According to r2SCAN shifted to the HSE06 gap, Bi2O7Si2 [C2/m, monoclinic] has a n at 589 nm along the indicatrix axis 5° from the crystallographic c axis of 1.97, a refractive index along the b axis at 589 nm of 2.03 and a refractive index at 589 nm for light polarized almost perpendicular to the bc plane of 2.06.
According to r2SCAN+U shifted to the HSE06 gap, Fe2O12PbSe4 [P1, triclinic] has a refractive index at 589 nm for light polarized at 21° to b of 2.02, a n at 589 nm along the indicatrix axis 11° from the crystallographic c axis of 2.12 and a n (λ = 589 nm, E at 11° to a) of 2.15.
At the r2SCAN shifted to the HSE06 gap level, KP2S6Sb [P21, monoclinic] shows a refractive index along the b axis at 589 nm of 2.43, a n (λ = 589 nm, E at 31° to a) of 2.49 and a n at 589 nm along the indicatrix axis 33° from the crystallographic c axis of 2.64.
According to r2SCAN shifted to the HSE06 gap, BiClMgS2 [C2/m, monoclinic] has a n at 589 nm along the indicatrix axis 33° from the crystallographic c axis of 2.49, a n (λ = 589 nm, E at 33° to a) of 2.79 and a refractive index along the b axis at 589 nm of 2.83.
At the r2SCAN shifted to the HSE06 gap level, olivine-type GeMn2Se4 shows a RI at 589 nm (along a) of 3.16, a refractive index along the b axis at 589 nm of 2.98 and a refractive index for 589 nm light polarised parallel to the c-axis of 3.39.
According to r2SCAN+U shifted to the HSE06 gap, Ba3Fe2O9Te [P63mc, hexagonal] has an ordinary refractive index at 589 nm of 2.13 and a refractive index for 589 nm light polarised parallel to the c-axis of 2.09.
At the r2SCAN shifted to the HSE06 gap level, O3SnSr [C2/m, monoclinic] shows a refractive index along the b axis at 589 nm of 1.87, a refractive index at 589 nm nearly normal to the ab plane of 1.87 and a n (λ = 589 nm, E at 8° to a) of 1.93.
According to r2SCAN+rVV10 shifted to the HSE06 gap, AgK2Pu2S6 [C2/m, monoclinic] has a n (λ = 589 nm, E at 8° to a) of 2.31, a refractive index along the b axis at 589 nm of 1.91 and a refractive index at 589 nm nearly normal to the ab plane of 2.33.
At the r2SCAN+rVV10 shifted to the HSE06 gap level, Bi2Cs3NpS6 [C2/m, monoclinic] shows a n(589 nm, E ⊥ ab) of 2.52, a RI at 589 nm (along a) of 2.70 and a refractive index along the b axis at 589 nm of 2.70.
According to r2SCAN+rVV10 shifted to the HSE06 gap, AgCeCl6 [C2/m, monoclinic] has a n (λ = 589 nm, E at 26° to a) of 2.00, a refractive index along the b axis at 589 nm of 2.35 and a n at 589 nm along the indicatrix axis 37° from the crystallographic c axis of 2.36.
At the r2SCAN+U shifted to the HSE06 gap level, BMnO3 [P-1, triclinic] shows a refractive index at 589 nm for light polarized at 28° to b of 1.52, a n (λ = 589 nm, E at 37° to a) of 1.57 and a n at 589 nm along the indicatrix axis 25° from the crystallographic c axis of 2.73.
At the r2SCAN shifted to the HSE06 gap level, Ba2O6SrTe [C2/m, monoclinic] shows a refractive index at 589 nm for light polarized almost perpendicular to the bc plane of 1.89, a refractive index along the b axis at 589 nm of 1.89 and a n at 589 nm along the indicatrix axis 6° from the crystallographic c axis of 1.90.
According to r2SCAN shifted to the HSE06 gap, F4MoO2Rb2 [Cmc21, orthorhombic] has a RI at 589 nm (along a) of 1.80, a refractive index along the b axis at 589 nm of 1.59 and a refractive index for 589 nm light polarised parallel to the c-axis of 1.69.
According to r2SCAN shifted to the HSE06 gap, AgF6LaZn [P42nm, tetragonal] has an ordinary refractive index at 589 nm of 1.53 and a refractive index for 589 nm light polarised parallel to the c-axis of 1.57.
According to r2SCAN+rVV10 shifted to the HSE06 gap, 1T-S2Ti has an ordinary refractive index at 589 nm of 4.75 and a refractive index for 589 nm light polarised parallel to the c-axis of 3.62. As measured, it has a refractive index of 3.7 and a refractive index of 3.79 (at 589 nm, only one index listed).
At the r2SCAN+rVV10 shifted to the HSE06 gap level, Cu2F8Pd [C2/m, monoclinic] shows a refractive index along the b axis at 589 nm of 2.03, a n at 589 nm along the indicatrix axis 49° from the crystallographic c axis of 2.19 and a n (λ = 589 nm, E at 36° to a) of 2.30.